First-principles data

Compound  Symmetry  Case  Theory  Density of states within about 0.2 eV of the Fermi energy [states/eV per atom]  Mean Fermi speed [10⁵ m/s]
rhombohedral BaCuAs2  R-3m, No. 166  at the lattice parameters of BaRhAs2  r²SCAN+SOC  0.546  5.316